DFT results

formula & symmetry & case & method & remark & result \\
\hline
Ni & Fm-3m, No. 225 & loosely packed step along the [11-2] direction on the (111) facet, non-reconstructed (132) vicinal slab, 1 ML step height, 4.9 Å terrace width & LDA on rescaled PBEsol geometries & the same calculation in r2SCAN+rVV10 missed its lab check & step formation energy E_step per unit cell along the step 927 meV; E_step per unit length 221.0 meV/Å \\
Cu & Fm-3m, No. 225 & step running along the [1-10] direction on the (110) facet, non-reconstructed (7 7 -1) vicinal slab, 1 ML step height, 12.5 Å terrace width & RPBE on rescaled PBEsol geometries & the same calculation in r2SCAN+rVV10 missed its lab check; not converged with the slab's thickness or the k-mesh & step formation energy E_step per unit cell along the step 0 meV; E_step per unit length -0.1 meV/Å \\
Co & Fm-3m, No. 225 & type A step (close-packed edge, {100}-type riser) between (111) terraces, non-reconstructed (223) vicinal slab, 1 ML step height, 9.9 Å terrace width & r2SCAN+rVV10 on rescaled PBEsol geometries & this method missed its lab check & step formation energy E_step per unit cell along the step 422 meV; E_step per unit length 170.2 meV/Å \\
Pt & Fm-3m, No. 225 & type A step (close-packed edge, {100}-type riser) between (111) terraces, non-reconstructed (335) vicinal slab, 1 ML step height, 8.8 Å terrace width & LDA on rescaled PBEsol geometries & the same calculation in r2SCAN+rVV10 missed its lab check & step formation energy E_step per unit cell along the step 406 meV; E_step per unit length 147.3 meV/Å \\
titanium nitride (TiN) & Fm-3m, No. 225 & open-type step running in the [11-2] direction on the (111) facet with titanium termination, unreconstructed, step height one layer, (153) vicinal with 4.5 Å terraces, most stable edge termination (PBEsol, chemical potentials midway between pure-element limits), minimum-coordination atom Ti with 3 neighbours, 1 extra N atom per period beyond the crystal and its terraces & PBEsol & the same calculation in r2SCAN+rVV10 missed its lab check; the unreconstructed terrace may be unstable against steps & step energy per repeat unit at the midpoint of the pure-element chemical potential limits -810 meV; step line energy at the midpoint of the chemical potential range bounded by the pure elements -157.0 meV/Å; step energy per repeat unit under Ti-rich conditions (Δμ_Ti = 0 relative to elemental Ti) 1134 meV; step energy per repeat unit under N-rich conditions (Δμ_N = 0 relative to elemental N) -2753 meV \\